DFT results

Compound & System & Functional & Remark & Segregation energy ΔE$_{seg}$ from a bulk Ru substitutional site (negative if bound) [eV] \\
\hline
Pd at the (21-31) twin boundary in hcp Ru & substituting on the most open Ru site, one solute atom per 0.93 nm² & r2SCAN meta-GGA & this method missed its lab check & -0.44 \\
Cl at the Ru(0001)/N-terminated WC-type TaN(0001) coincidence interface & substituting on the most compressed Ru site, one solute atom per 1.01 nm², matched at 16:13 surface cells, rotated by 13.9°, TaN strained by 2.2% and 2.2% & r2SCAN meta-GGA & not checked against measurements; an idealized interface, with no sites tried inside the TaN & -1.93 \\
Pd segregant at the N-terminated Ru(0001)/TiN(111) coincidence interface & substituting on the most open Ru site, one solute atom per 1.01 nm², matched at 16:13 surface cells, rotated by 13.9°, TiN strained by 0.3% and 0.3% & r2SCAN meta-GGA & not checked against measurements; an idealized interface, with no sites tried inside the TiN & -0.16 \\
Hf segregated to the coincidence interface between Ru(0001) and O-terminated alpha-quartz SiO$_2$(0001) & substituting on the most compressed Ru site, one solute atom per 0.82 nm², matched at 13:4 surface cells, rotated by 13.9°, SiO2 strained by -0.9% and -0.9% & r2SCAN meta-GGA & not checked against measurements; an idealized interface, with no sites tried inside the SiO2 & -2.95 \\